Calculated properties

Crystal & Space group & Case & Method & Remark & Result \\
\hline
capacitor at V = 0 (film: wurtzite ZnO (0001), both electrodes: ZrN (111) with Zr termination) & - & single-domain film of 8 cation layers, rocksalt ZrN strained to the film lattice & PBEsol on r²SCAN+rVV10 geometries & the same calculation in r2SCAN+rVV10 missed its lab check; an interface reacted; sensitive to the k-mesh; a band edge is near the Fermi level in r2SCAN+rVV10, so carriers may spill into the film; includes any change in the interface's bonding & change in electron Schottky barrier height on polarization reversal (P away from minus toward the electrode) 0.03 eV \\
ZrSi2 & Cmcm & Hf on Si's site, the lowest of the inequivalent sites, rich limits set by the pure elements or spontaneous vacancies, ignoring other compounds & PBEsol on r²SCAN geometries & not checked against measurements & dissolution energy of Hf from bulk Hf (Zr-rich) 0.26 eV; dissolution energy of Hf from bulk Hf (Si-rich) 1.40 eV \\
extra O atom at an interstitial site near the amorphous HfO₂/amorphous InGaZnO₄ interface & - & 1.1 Å into amorphous InGaZnO₄ from interface 1, bonded to 1 Hf + 1 O + 1 Zn at charge +2 and to 2 In + 1 Zn at charge -2 & DFT-r2SCAN & one site in one model; shallow levels aren't counted; includes a wider rearrangement of the stack; the defect moves or rebonds away from this site & stable charge state at the a-InGaZnO₄ VBM 2 e; charge state of lowest formation energy at the conduction band minimum of amorphous InGaZnO₄ -2 e \\
the reactant complex of the gas-phase ligand exchange Cu(iPr-amd) + BCl3 → CuCl + BCl2N(C(CH3)(NCH(CH3)2))(CH(CH3)2) & - & singlet; iPr-amd: N,N'-diisopropylacetamidinate & r²SCAN-D4//ωB97X-D3(BJ) & not checked against measurements & enthalpy relative to the separated reactants at 298 K -147.8 kJ mol⁻¹ \\
amorphous SiO₂ on an amorphous InGaZnO₄ substrate (structural model 2) & - & O atom (bonded to 2 Ga at 1.91 Å and 1 Sn at 2.02 Å; bonded to the added Sn; 4.0 Å into the amorphous InGaZnO4 from the interface) at Sn on Ga's site with added F (charge 0; 5.0 Å into the amorphous InGaZnO4 from the interface) in a stack & PBEsol ΔSCF on HSE06 geometries & atoms' shifts narrowly missed their lab check; one small model of the interface & O 1s CLS vs. the same atom with the defect absent 0.11 eV; O 1s core-level shift in the initial-state approximation, with respect to the same atom in the absence of the defect 0.20 eV; O 1s chemical shift due to final-state effects, relative to the same atom in the defect-free system -0.09 eV \\
monoclinic HfO₂ (1̄11) slab, initially bare and then modified by exchanging O for 2 Br (3.1 per nm²) & - & recoil ejection of HfBr from the surface, outward-normal kick to the whole HfBr group incl. shared ligands, 4 Hf-O, 1 Hf-Br and 1 Br-Hf bonds to the surface, Hf 2.50 Å below the highest atom, 1.31 nm² cell, 0 K, one trajectory, 27.44 eV recoil, departing fragment = kicked atoms plus ligands that stayed on them, minus any that broke away & r²SCAN molecular dynamics & - & upward displacement of the departing fragment at t = 101.82 fs 3.54 angstrom; upward displacement of the departing fragment at t = 123.02 fs 4.00 angstrom; upward displacement of the departing fragment at t = 148.61 fs 4.52 angstrom; upward displacement of the departing fragment at t = 177.53 fs 5.01 angstrom; upward displacement of the departing fragment at t = 210.26 fs 5.54 angstrom; upward displacement of the departing fragment at t = 239.96 fs 6.01 angstrom \\
In₂O₃ (cubic, Ia-3) with 6.25% P occupancy of the In sublattice (1.9×10²¹ cm⁻³) & - & ordered neutral dopants, site CN = 6 (O neighbors), undoped-host lattice (r2SCAN), site sym. 2, w/o SOC & LAK on r²SCAN geometries & the same calculation in HSE06 missed its lab check; the host is distorted throughout the cell & optical (conductivity) effective mass of electrons 0.754 m_e; bare plasma energy 2.64 eV \\
wurtzite GaN & P63mc & Ge on Ga's site next to interstitial N, net spin 2 μB at charge +2 and 1 μB at charge +1 & DD-r²SCAN & the pair isn't bound at some charges; such values missed their lab check & vertical emission energy for recombination of a conduction band electron with the defect in charge state +2 1.38 eV; vertical optical transition energy for electron ionization at q = +1 3.09 eV; vertical emission energy for radiative hole capture at charge state +1 0.60 eV; E_abs for hole photoemission to the valence band from q = +2 (vertical) 2.31 eV \\